Relaxed structures from a DFT study of CH3C(CH2)NC(CH2)NC(CH2)CH3 adsorbed on Al/Cu-terminated η2-CuAl(001) (axes b < c < a)

They can include metastable forms and reference structures, such as a clean host or a free molecule. Learned potentials proposed many of the starting structures, and made any amorphous part.

A slab (Al72C8Cu66H12N2), relaxed in rev-vdW-DF2 with the first 96 atoms held:
160
Lattice="12.7364 0 0 -3.9308 11.6078 0 0 0 30" pbc="T T F"
Al 2.988 1.012 6
Al 9.356 1.012 6
Cu 0.957 2.48 6.026
Cu 7.325 2.48 6.026
Al 1.677 4.881 6
Al 8.045 4.881 6
Cu -0.354 6.35 6.026
Cu 6.015 6.35 6.026
Al 0.367 8.75 6
Al 6.735 8.75 6
Cu -1.664 10.219 6.026
Cu 4.704 10.219 6.026
Al 0.236 0.08 6.053
Al 6.604 0.08 6.053
Al -1.074 3.949 6.053
Al 5.294 3.949 6.053
Al -2.385 7.819 6.053
Al 3.984 7.819 6.053
Cu 3.058 3.192 7.314
Cu 9.426 3.192 7.314
Cu 1.748 7.061 7.314
Cu 8.116 7.061 7.314
Cu 0.438 10.931 7.314
Cu 6.806 10.931 7.314
Cu 5.284 1.789 7.399
Cu 11.652 1.789 7.399
Cu 3.973 5.659 7.399
Cu 10.341 5.659 7.399
Cu 2.663 9.528 7.399
Cu 9.031 9.528 7.399
Al 0.909 2.464 8.638
Al 7.277 2.464 8.638
Al -0.401 6.334 8.638
Al 5.967 6.334 8.638
Al -1.711 10.203 8.638
Al 4.657 10.203 8.638
Al 3.487 1.181 8.86
Al 9.855 1.181 8.86
Al 2.177 5.05 8.86
Al 8.545 5.05 8.86
Al 0.866 8.919 8.86
Al 7.235 8.919 8.86
Al 4.754 3.767 9.083
Al 11.123 3.767 9.083
Al 3.444 7.636 9.083
Al 9.812 7.636 9.083
Al 2.134 11.505 9.083
Al 8.502 11.505 9.083
Cu 1.69 0.572 10.321
Cu 8.059 0.572 10.321
Cu 0.38 4.442 10.321
Cu 6.748 4.442 10.321
Cu -0.93 8.311 10.321
Cu 5.438 8.311 10.321
Cu 2.605 3.039 10.406
Cu 8.974 3.039 10.406
Cu 1.295 6.908 10.406
Cu 7.663 6.908 10.406
Cu -0.015 10.777 10.406
Cu 6.353 10.777 10.406
Al 3.986 1.35 11.72
Al 10.354 1.35 11.72
Al 0.37 2.282 11.668
Al 6.738 2.282 11.668
Cu 4.707 3.75 11.694
Cu 11.075 3.75 11.694
Al 2.676 5.219 11.72
Al 9.044 5.219 11.72
Al -0.941 6.151 11.668
Al 5.427 6.151 11.668
Cu 3.397 7.62 11.694
Cu 9.765 7.62 11.694
Al 1.366 9.088 11.72
Al 7.734 9.088 11.72
Al -2.251 10.02 11.668
Al 4.117 10.02 11.668
Cu 2.086 11.489 11.694
Cu 8.455 11.489 11.694
Cu 1.75 0.593 12.982
Cu 8.119 0.593 12.982
Cu 0.44 4.462 12.982
Cu 6.808 4.462 12.982
Cu -0.87 8.331 12.982
Cu 5.498 8.331 12.982
Cu 2.666 3.059 13.067
Cu 9.034 3.059 13.067
Cu 1.355 6.928 13.067
Cu 7.723 6.928 13.067
Cu 0.045 10.798 13.067
Cu 6.413 10.798 13.067
Al 4.659 3.734 14.305
Al 11.028 3.734 14.305
Al 3.349 7.604 14.305
Al 9.717 7.604 14.305
Al 2.039 11.473 14.305
Al 8.407 11.473 14.305
Al 0.834 2.434 14.51
Al 7.22 2.448 14.538
Al 4.601 10.175 14.549
Al -0.431 6.349 14.604
Al 5.912 6.315 14.551
Al -1.746 10.175 14.579
Al 3.434 1.194 14.747
Al 0.827 8.909 14.746
Al 7.192 8.901 14.749
Al 9.8 1.161 14.751
Al 2.142 5.008 14.755
Al 8.498 5.033 14.759
Cu 1.239 0.401 16.126
Cu 5.451 1.844 16.071
Cu 11.795 1.881 16.051
Cu -0.072 4.321 16.082
Cu 4.121 5.719 16.077
Cu 10.485 5.719 16.077
Cu 9.21 9.524 16.091
Cu 2.819 9.564 16.083
Cu 7.587 0.415 16.164
Cu 6.302 4.296 16.166
Cu -1.382 8.148 16.171
Cu 4.974 8.136 16.183
Al 7.74 11.25 17.04
Al 4.004 3.522 17.145
Al 1.321 11.211 17.121
Cu 3.338 1.13 17.242
Cu 9.716 1.124 17.248
Al 1.359 2.61 17.22
Al 2.611 7.351 17.163
Cu 7.122 8.843 17.239
Al 7.806 2.657 17.26
Cu 1.988 5.001 17.275
Cu 8.441 5.039 17.272
Al 6.499 6.498 17.287
Cu 0.674 8.826 17.253
Al 5.099 10.341 17.299
Al 10.511 3.55 17.452
Al -1.388 10.342 17.483
Al -0.153 6.382 17.599
Al 9.308 7.436 17.634
H -0.289 3.626 19.073
N -1.157 6.14 19.292
C 11.393 3.742 19.354
N -2.629 8.007 19.411
H 7.76 9.132 19.566
C -2.815 9.343 19.69
C -1.795 10.299 19.671
C -1.68 5.041 19.836
H 8.335 10.825 19.787
C -1.486 7.38 19.93
H -0.763 10.002 19.853
H 11.023 2.921 19.977
C 8.529 9.768 20.03
H -2.045 11.317 19.976
H 9.284 4.307 20.757
C 10.006 5.122 20.91
H 9.474 6.08 20.927
C -0.755 7.743 21.005
H 8.424 9.659 21.127
H 0.066 7.103 21.319
H -0.952 8.647 21.575
H 10.475 4.966 21.895

A slab (Al72C8Cu66H12N2), relaxed in rev-vdW-DF2 with the first 96 atoms held:
160
Lattice="12.7364 0 0 -3.9308 11.6078 0 0 0 30" pbc="T T F"
Al 2.988 1.012 6
Al 9.356 1.012 6
Cu 0.957 2.48 6.026
Cu 7.325 2.48 6.026
Al 1.677 4.881 6
Al 8.045 4.881 6
Cu -0.354 6.35 6.026
Cu 6.015 6.35 6.026
Al 0.367 8.75 6
Al 6.735 8.75 6
Cu -1.664 10.219 6.026
Cu 4.704 10.219 6.026
Al 0.236 0.08 6.053
Al 6.604 0.08 6.053
Al -1.074 3.949 6.053
Al 5.294 3.949 6.053
Al -2.385 7.819 6.053
Al 3.984 7.819 6.053
Cu 3.058 3.192 7.314
Cu 9.426 3.192 7.314
Cu 1.748 7.061 7.314
Cu 8.116 7.061 7.314
Cu 0.438 10.931 7.314
Cu 6.806 10.931 7.314
Cu 5.284 1.789 7.399
Cu 11.652 1.789 7.399
Cu 3.973 5.659 7.399
Cu 10.341 5.659 7.399
Cu 2.663 9.528 7.399
Cu 9.031 9.528 7.399
Al 0.909 2.464 8.638
Al 7.277 2.464 8.638
Al -0.401 6.334 8.638
Al 5.967 6.334 8.638
Al -1.711 10.203 8.638
Al 4.657 10.203 8.638
Al 3.487 1.181 8.86
Al 9.855 1.181 8.86
Al 2.177 5.05 8.86
Al 8.545 5.05 8.86
Al 0.866 8.919 8.86
Al 7.235 8.919 8.86
Al 4.754 3.767 9.083
Al 11.123 3.767 9.083
Al 3.444 7.636 9.083
Al 9.812 7.636 9.083
Al 2.134 11.505 9.083
Al 8.502 11.505 9.083
Cu 1.69 0.572 10.321
Cu 8.059 0.572 10.321
Cu 0.38 4.442 10.321
Cu 6.748 4.442 10.321
Cu -0.93 8.311 10.321
Cu 5.438 8.311 10.321
Cu 2.605 3.039 10.406
Cu 8.974 3.039 10.406
Cu 1.295 6.908 10.406
Cu 7.663 6.908 10.406
Cu -0.015 10.777 10.406
Cu 6.353 10.777 10.406
Al 3.986 1.35 11.72
Al 10.354 1.35 11.72
Al 0.37 2.282 11.668
Al 6.738 2.282 11.668
Cu 4.707 3.75 11.694
Cu 11.075 3.75 11.694
Al 2.676 5.219 11.72
Al 9.044 5.219 11.72
Al -0.941 6.151 11.668
Al 5.427 6.151 11.668
Cu 3.397 7.62 11.694
Cu 9.765 7.62 11.694
Al 1.366 9.088 11.72
Al 7.734 9.088 11.72
Al -2.251 10.02 11.668
Al 4.117 10.02 11.668
Cu 2.086 11.489 11.694
Cu 8.455 11.489 11.694
Cu 1.75 0.593 12.982
Cu 8.119 0.593 12.982
Cu 0.44 4.462 12.982
Cu 6.808 4.462 12.982
Cu -0.87 8.331 12.982
Cu 5.498 8.331 12.982
Cu 2.666 3.059 13.067
Cu 9.034 3.059 13.067
Cu 1.355 6.928 13.067
Cu 7.723 6.928 13.067
Cu 0.045 10.798 13.067
Cu 6.413 10.798 13.067
Al 4.659 3.734 14.305
Al 11.028 3.734 14.305
Al 3.349 7.604 14.305
Al 9.717 7.604 14.305
Al 2.039 11.473 14.305
Al 8.407 11.473 14.305
Al 0.851 2.449 14.543
Al -0.465 6.304 14.534
Al -1.768 10.181 14.544
Al 4.589 10.183 14.531
Al 7.268 2.471 14.614
Al 5.933 6.309 14.597
Al 9.823 1.137 14.748
Al 8.516 5.045 14.728
Al 0.816 8.893 14.746
Al 3.424 1.164 14.757
Al 2.136 5.038 14.761
Al 7.177 8.928 14.752
Cu 5.407 1.885 16.027
Cu 7.588 0.437 16.133
Cu 11.807 1.845 16.071
Cu 4.134 5.708 16.121
Cu 10.508 5.7 16.075
Cu 4.993 8.14 16.115
Cu 2.827 9.54 16.061
Cu 9.185 9.578 16.07
Cu 1.234 0.428 16.167
Cu -0.073 4.269 16.175
Cu 6.298 4.288 16.153
Cu -1.415 8.138 16.164
Al 1.351 11.231 17.039
Al 8.985 7.34 17.122
Al 7.736 11.249 17.141
Al 10.311 3.488 17.154
Cu 8.373 4.969 17.217
Al 0.117 6.484 17.241
Cu 0.693 8.869 17.23
Cu 9.681 1.125 17.251
Cu 3.364 1.15 17.282
Al 1.436 2.638 17.285
Cu 2.082 4.983 17.262
Cu 7.063 8.862 17.26
Al 5.066 10.345 17.278
Al -1.298 10.351 17.314
Al 2.788 7.433 17.438
Al 6.279 6.45 17.541
Al 7.596 2.561 17.572
Al 4.219 3.563 17.565
H 5.847 1.426 18.908
N 5.099 3.949 19.329
H 4.297 8.11 19.288
C 6.604 2.069 19.377
C 3.25 7.865 19.488
C 5.894 6.225 19.635
C 4.816 5.288 19.739
H 2.643 8.739 19.74
H 6.884 5.808 19.848
C 6.066 3.268 19.942
H 7.265 1.509 20.047
N 3.552 5.494 20.08
H 5.753 7.2 20.108
C 2.927 6.675 20.187
H 0.864 7.22 20.482
C 1.659 6.651 20.991
H 7.723 4.049 21.07
C 6.678 3.737 21.236
H 1.327 5.621 21.165
H 6.133 4.563 21.704
H 6.711 2.886 21.931
H 1.83 7.141 21.965

A slab (Al72C8Cu66H12N2), relaxed in rev-vdW-DF2 with the first 96 atoms held:
160
Lattice="12.7364 0 0 -3.9308 11.6078 0 0 0 30" pbc="T T F"
Al 2.988 1.012 6
Al 9.356 1.012 6
Cu 0.957 2.48 6.026
Cu 7.325 2.48 6.026
Al 1.677 4.881 6
Al 8.045 4.881 6
Cu -0.354 6.35 6.026
Cu 6.015 6.35 6.026
Al 0.367 8.75 6
Al 6.735 8.75 6
Cu -1.664 10.219 6.026
Cu 4.704 10.219 6.026
Al 0.236 0.08 6.053
Al 6.604 0.08 6.053
Al -1.074 3.949 6.053
Al 5.294 3.949 6.053
Al -2.385 7.819 6.053
Al 3.984 7.819 6.053
Cu 3.058 3.192 7.314
Cu 9.426 3.192 7.314
Cu 1.748 7.061 7.314
Cu 8.116 7.061 7.314
Cu 0.438 10.931 7.314
Cu 6.806 10.931 7.314
Cu 5.284 1.789 7.399
Cu 11.652 1.789 7.399
Cu 3.973 5.659 7.399
Cu 10.341 5.659 7.399
Cu 2.663 9.528 7.399
Cu 9.031 9.528 7.399
Al 0.909 2.464 8.638
Al 7.277 2.464 8.638
Al -0.401 6.334 8.638
Al 5.967 6.334 8.638
Al -1.711 10.203 8.638
Al 4.657 10.203 8.638
Al 3.487 1.181 8.86
Al 9.855 1.181 8.86
Al 2.177 5.05 8.86
Al 8.545 5.05 8.86
Al 0.866 8.919 8.86
Al 7.235 8.919 8.86
Al 4.754 3.767 9.083
Al 11.123 3.767 9.083
Al 3.444 7.636 9.083
Al 9.812 7.636 9.083
Al 2.134 11.505 9.083
Al 8.502 11.505 9.083
Cu 1.69 0.572 10.321
Cu 8.059 0.572 10.321
Cu 0.38 4.442 10.321
Cu 6.748 4.442 10.321
Cu -0.93 8.311 10.321
Cu 5.438 8.311 10.321
Cu 2.605 3.039 10.406
Cu 8.974 3.039 10.406
Cu 1.295 6.908 10.406
Cu 7.663 6.908 10.406
Cu -0.015 10.777 10.406
Cu 6.353 10.777 10.406
Al 3.986 1.35 11.72
Al 10.354 1.35 11.72
Al 0.37 2.282 11.668
Al 6.738 2.282 11.668
Cu 4.707 3.75 11.694
Cu 11.075 3.75 11.694
Al 2.676 5.219 11.72
Al 9.044 5.219 11.72
Al -0.941 6.151 11.668
Al 5.427 6.151 11.668
Cu 3.397 7.62 11.694
Cu 9.765 7.62 11.694
Al 1.366 9.088 11.72
Al 7.734 9.088 11.72
Al -2.251 10.02 11.668
Al 4.117 10.02 11.668
Cu 2.086 11.489 11.694
Cu 8.455 11.489 11.694
Cu 1.75 0.593 12.982
Cu 8.119 0.593 12.982
Cu 0.44 4.462 12.982
Cu 6.808 4.462 12.982
Cu -0.87 8.331 12.982
Cu 5.498 8.331 12.982
Cu 2.666 3.059 13.067
Cu 9.034 3.059 13.067
Cu 1.355 6.928 13.067
Cu 7.723 6.928 13.067
Cu 0.045 10.798 13.067
Cu 6.413 10.798 13.067
Al 4.659 3.734 14.305
Al 11.028 3.734 14.305
Al 3.349 7.604 14.305
Al 9.717 7.604 14.305
Al 2.039 11.473 14.305
Al 8.407 11.473 14.305
Al 7.215 2.444 14.543
Al 5.912 6.31 14.545
Al -1.787 10.183 14.523
Al 4.591 10.184 14.548
Al 0.892 2.455 14.6
Al -0.432 6.318 14.578
Al 2.148 5.038 14.723
Al 3.445 1.129 14.763
Al 9.794 1.162 14.763
Al 8.485 5.022 14.77
Al 0.782 8.927 14.83
Al 7.169 8.9 14.773
Cu 11.776 1.888 16.045
Cu 10.503 5.662 16.041
Cu 5.43 1.852 16.073
Cu -0.061 4.279 16.104
Cu 4.139 5.698 16.062
Cu 2.808 9.584 16.097
Cu 9.185 9.579 16.061
Cu 7.599 0.431 16.174
Cu 1.2 0.456 16.161
Cu 6.287 4.273 16.183
Cu -1.367 8.127 16.151
Cu 4.959 8.151 16.174
Al 2.586 7.33 17.044
Al 3.93 3.494 17.149
Al 9.064 7.362 17.095
Al 1.357 11.26 17.143
Al 7.72 11.252 17.088
Cu 2.002 4.984 17.213
Cu 3.298 1.136 17.271
Cu 9.727 1.162 17.291
Al 7.793 2.641 17.284
Cu 8.427 4.995 17.292
Al 6.399 6.469 17.308
Cu 7.077 8.86 17.287
Al -1.316 10.362 17.251
Al 5.082 10.361 17.316
Cu 0.676 8.867 17.423
Al 10.559 3.582 17.53
Al -0.083 6.367 17.521
Al 1.208 2.598 17.573
H -0.546 1.646 19.103
N -1.359 4.169 19.243
N -0.858 6.467 19.301
C 0.22 2.36 19.433
C -1.788 5.49 19.65
H 1.414 7.73 19.723
H -2.733 8.507 19.719
C -0.298 3.63 19.847
C 0.512 8.331 19.834
C -0.724 7.72 19.882
H 0.931 1.916 20.138
C 9.71 5.587 20.192
H 0.634 9.328 20.257
H 9.168 4.671 20.421
H 1.225 5.022 20.384
H 9.234 6.529 20.441
C -1.896 8.469 20.44
H -1.604 9.497 20.693
C 0.47 4.391 20.889
H -2.273 7.987 21.356
H -0.172 5.057 21.478
H 0.998 3.698 21.555

A slab (Al72C8Cu66H12N2), relaxed in rev-vdW-DF2 with the first 96 atoms held:
160
Lattice="12.7364 0 0 -3.9308 11.6078 0 0 0 30" pbc="T T F"
Al 2.988 1.012 6
Al 9.356 1.012 6
Cu 0.957 2.48 6.026
Cu 7.325 2.48 6.026
Al 1.677 4.881 6
Al 8.045 4.881 6
Cu -0.354 6.35 6.026
Cu 6.015 6.35 6.026
Al 0.367 8.75 6
Al 6.735 8.75 6
Cu -1.664 10.219 6.026
Cu 4.704 10.219 6.026
Al 0.236 0.08 6.053
Al 6.604 0.08 6.053
Al -1.074 3.949 6.053
Al 5.294 3.949 6.053
Al -2.385 7.819 6.053
Al 3.984 7.819 6.053
Cu 3.058 3.192 7.314
Cu 9.426 3.192 7.314
Cu 1.748 7.061 7.314
Cu 8.116 7.061 7.314
Cu 0.438 10.931 7.314
Cu 6.806 10.931 7.314
Cu 5.284 1.789 7.399
Cu 11.652 1.789 7.399
Cu 3.973 5.659 7.399
Cu 10.341 5.659 7.399
Cu 2.663 9.528 7.399
Cu 9.031 9.528 7.399
Al 0.909 2.464 8.638
Al 7.277 2.464 8.638
Al -0.401 6.334 8.638
Al 5.967 6.334 8.638
Al -1.711 10.203 8.638
Al 4.657 10.203 8.638
Al 3.487 1.181 8.86
Al 9.855 1.181 8.86
Al 2.177 5.05 8.86
Al 8.545 5.05 8.86
Al 0.866 8.919 8.86
Al 7.235 8.919 8.86
Al 4.754 3.767 9.083
Al 11.123 3.767 9.083
Al 3.444 7.636 9.083
Al 9.812 7.636 9.083
Al 2.134 11.505 9.083
Al 8.502 11.505 9.083
Cu 1.69 0.572 10.321
Cu 8.059 0.572 10.321
Cu 0.38 4.442 10.321
Cu 6.748 4.442 10.321
Cu -0.93 8.311 10.321
Cu 5.438 8.311 10.321
Cu 2.605 3.039 10.406
Cu 8.974 3.039 10.406
Cu 1.295 6.908 10.406
Cu 7.663 6.908 10.406
Cu -0.015 10.777 10.406
Cu 6.353 10.777 10.406
Al 3.986 1.35 11.72
Al 10.354 1.35 11.72
Al 0.37 2.282 11.668
Al 6.738 2.282 11.668
Cu 4.707 3.75 11.694
Cu 11.075 3.75 11.694
Al 2.676 5.219 11.72
Al 9.044 5.219 11.72
Al -0.941 6.151 11.668
Al 5.427 6.151 11.668
Cu 3.397 7.62 11.694
Cu 9.765 7.62 11.694
Al 1.366 9.088 11.72
Al 7.734 9.088 11.72
Al -2.251 10.02 11.668
Al 4.117 10.02 11.668
Cu 2.086 11.489 11.694
Cu 8.455 11.489 11.694
Cu 1.75 0.593 12.982
Cu 8.119 0.593 12.982
Cu 0.44 4.462 12.982
Cu 6.808 4.462 12.982
Cu -0.87 8.331 12.982
Cu 5.498 8.331 12.982
Cu 2.666 3.059 13.067
Cu 9.034 3.059 13.067
Cu 1.355 6.928 13.067
Cu 7.723 6.928 13.067
Cu 0.045 10.798 13.067
Cu 6.413 10.798 13.067
Al 4.659 3.734 14.305
Al 11.028 3.734 14.305
Al 3.349 7.604 14.305
Al 9.717 7.604 14.305
Al 2.039 11.473 14.305
Al 8.407 11.473 14.305
Al -0.457 6.306 14.549
Al -1.77 10.186 14.538
Al 4.582 10.172 14.51
Al 0.854 2.445 14.551
Al 7.248 2.48 14.604
Al 5.932 6.306 14.58
Al 2.134 5.032 14.749
Al 8.506 5.04 14.745
Al 7.181 8.932 14.747
Al 9.82 1.139 14.755
Al 3.439 1.164 14.759
Al 0.812 8.9 14.75
Cu 2.806 9.618 16.05
Cu 7.607 0.45 16.082
Cu 5.428 1.849 16.076
Cu 11.799 1.849 16.077
Cu 4.153 5.653 16.091
Cu 10.498 5.693 16.083
Cu 4.987 8.137 16.126
Cu 9.199 9.581 16.071
Cu 1.244 0.426 16.166
Cu -0.083 4.266 16.183
Cu 6.296 4.278 16.171
Cu -1.402 8.152 16.163
Al 2.682 7.379 17.04
Al 9 7.34 17.121
Al 7.752 11.259 17.145
Al 10.291 3.48 17.163
Cu 2.064 4.972 17.24
Cu 0.727 8.861 17.247
Cu 7.085 8.867 17.242
Al 5.107 10.347 17.219
Cu 9.667 1.13 17.275
Cu 3.383 1.167 17.271
Al 1.441 2.627 17.287
Cu 8.353 4.954 17.252
Al 0.04 6.47 17.299
Al -1.184 10.394 17.26
Al 1.522 11.286 17.449
Al 6.291 6.471 17.483
Al 7.526 2.51 17.599
Al 4.251 3.565 17.634
H 3.457 11.357 19.074
N 6.521 2.265 19.291
N 5.053 4.135 19.41
C 2.402 11.475 19.351
H 2.707 5.262 19.563
C 4.868 5.471 19.691
C 5.89 6.424 19.674
C 5.996 1.167 19.833
H 3.283 6.954 19.789
C 6.193 3.505 19.93
H 6.922 6.125 19.851
C 3.476 5.897 20.029
H 5.643 7.442 19.981
H 2.028 10.654 19.973
H 4.21 0.443 20.734
C 4.942 1.247 20.904
H 4.421 2.21 20.931
C 6.922 3.865 21.007
H 3.37 5.784 21.126
H 7.742 3.223 21.324
H 6.725 4.769 21.578
H 5.402 1.07 21.889
